amorphous SiO2 with 4.1 OH per nm², O atom (bonded to C and Hf, and to Si of the surface) of intact adsorbed Hf(OMe)4, coverage 0.69 per nm² | HSE06 ΔSCF on r2SCAN+rVV10 geometries (remark: not checked against measurements; one small patch, and a learned potential made the glass; the surface is metastable, as it has a lower form) | O 1s binding energy shift relative to O bonded to C and Hf in gas-phase Hf(OMe)4: 1.17 eV
monoclinic HfO2 (P21/c), interstitial Ag, charge +1, atom: O with 3 Hf at 2.12 to 2.19 Å and 1 Ag at 2.13 Å, 2.1 Å from the defect | PBEsol ΔSCF on r2SCAN geometries (remark: such values missed their lab check) | O 1s binding energy shift with respect to the corresponding site in the pristine bulk: 0.38 eV | O 1s core-level binding energy shift relative to the average over O sites in the perfect crystal: 0.15 eV
a-InGaZnO$_4$ at a low density of 5.53 g/cm³, O atom (neighbours Ga at 1.83 Å (which has 4 O), Zn at 2.05 Å (5 O), Zn at 2.20 Å (5 O), In at 2.27 Å (6 O); 3.55 Å from the defect) at an O vacancy (charge +2; the missing O was bonded to 1 In, 2 Ga and 1 Zn; nearest metals In at 2.4 Å, Ga at 2.5 Å, Zn at 2.5 Å, Ga at 2.7 Å and Ga at 3.3 Å) | LAK ΔSCF on r2SCAN geometries (remark: not checked against measurements; a learned potential made the glass; without the cell's charged background, about 0.2 eV higher per unit of positive charge) | XPS chemical shift ΔE$_b$ of the O 1s level relative to its mean in the defect-free film: 0.10 eV
amorphous oxide with a metal composition of In:Ga:Zn = 2:1:1, O atom (of a hydroxyl; neighbours Zn at 1.97 Å (which has 4 O), In at 2.23 Å (6 O), In at 2.30 Å (5 O); H at 0.987 Å; 0.99 Å from the defect) at interstitial H (charge -1; as a hydroxyl; nearest metals Zn at 2.5 Å, Ga at 2.8 Å, In at 2.8 Å, In at 3.0 Å and In at 3.0 Å) | HSE06 ΔSCF on r2SCAN geometries (remark: a learned potential made the glass; it may ionize in a larger cell; metals trap two of the electrons, and in HSE06 such forms are almost never as stable as charge +1; without the cell's charged background, about 0.2 eV higher per unit of positive charge) | XPS chemical shift ΔE$_b$ of the O 1s level relative to its mean in the defect-free film: 0.58 eV
anatase titanium dioxide (I4$_1$/amd, No. 141), defect pair of a vacant Ti site and a vacant O site (Va$_{Ti}$–Va$_{O}$), charge -2, atom: O with 2 Ti at 1.79 to 1.80 Å, 2.4 Å from the defect | PBEsol ΔSCF on r2SCAN geometries (remark: such values missed their lab check; HSE06 may give another structure) | O 1s binding energy shift with respect to the pristine bulk: -0.69 eV
amorphous HfO$_2$ capped with amorphous La$_2$O$_3$, O atom (bonded to 1 Hf at 1.92 Å and 2 La at 2.28 to 2.33 Å; 0.9 Å into the amorphous HfO2 from the interface) in a stack | r2SCAN ΔSCF on HSE06 geometries (remark: atoms' shifts narrowly missed their lab check; one small model of the interface; includes this model's interface dipole) | O 1s binding energy shift relative to the average inside the amorphous La$_2$O$_3$: 0.71 eV
m-HfO$_2$(001) on a-SiO$_2$, O atom (bonded to 2 Hf at 1.93 to 1.96 Å with an angle of 121°; 5.2 Å from the defect's centre; 0.3 Å into the monoclinic HfO2 from the interface) at interstitial H (charge -1; 1.3 Å into the amorphous SiO2 from the interface) in a stack | HSE06 ΔSCF (remark: atoms' shifts narrowly missed their lab check; one small model of the interface) | O 1s core-level shift relative to the same atom in the defect-free structure: -0.19 eV
SiO$_2$/Si(111) stack (structure 2), O atom (bonded to 2 Si at 1.62 Å with an angle of 156°; 5.4 Å into the amorphous SiO2 from the interface) in a stack | PBEsol ΔSCF on HSE06 geometries (remark: atoms' shifts narrowly missed their lab check; one small model of the interface) | O 1s binding energy shift relative to the average inside the amorphous SiO$_2$: 0.09 eV | initial-state component of the oxygen 1s chemical shift from the mean peak position inside the amorphous SiO$_2$: 0.04 eV | electronic relaxation contribution to the O 1s BE shift from the average over interior oxygen atoms of the amorphous SiO$_2$: 0.05 eV